Simulation summary

KTlGeCl5Br in Imm2 by r2SCAN (remark: without LO-TO splitting) => highest Γ-point phonon frequency 306 1/cm
Lu2CrO6 (lutetium chromium oxide) in I-42m, no. 121, shear strain of +4.5% between the [110] and [001] directions by r2SCAN (remark: without LO-TO splitting) => highest Γ-point phonon frequency 981 1/cm
CaGeN in P4/nmm, +1% uniaxial strain along [001] by PBEsol (remark: without LO-TO splitting) => highest Γ-point phonon frequency 715 1/cm
Ti2W in C2/m by r2SCAN (remark: without LO-TO splitting) => highest Γ-point phonon frequency 255 1/cm
SnSO in P21212, no. 18 by rVV10 (remark: without LO-TO splitting) => highest Γ-point phonon frequency 509 1/cm
TiIn3 in I4/mmm by optB88-vdW (remark: without LO-TO splitting) => highest Γ-point phonon frequency 178 1/cm
Y-Cu-Ga compound YCuGa5 in P4/mmm, no. 123 by SevenNet-l3i5 (machine-learned potential) (remark: without LO-TO splitting) => highest Γ-point phonon frequency 190 1/cm
GeSi3C3Sn in R3m, no. 160 by HSE06 (remark: without LO-TO splitting) => highest Γ-point phonon frequency 835 1/cm